Tl3V5O14 (P31m, trigonal) | r2SCAN meta-GGA | position of the strongest Raman peak 377 1/cm | integrated intensity of the strongest Raman line as a percentage of the total 10 | scattering efficiency of the strongest Raman line 450 ×10⁻⁹ per cm per sr | Raman scattering efficiency integrated over the whole spectrum 4400 ×10⁻⁹ per cm per sr | isotropic average of the electronic dielectric tensor 4.96
SrCaHf2O6 (Pmc21, orthorhombic) | r2SCAN meta-GGA | position of the strongest Raman peak 427 1/cm | integrated intensity of the strongest Raman line as a percentage of the total 12 | scattering efficiency of the strongest Raman line 18 ×10⁻⁹ per cm per sr | Raman scattering efficiency integrated over the whole spectrum 150 ×10⁻⁹ per cm per sr | isotropic average of the electronic dielectric tensor 4.08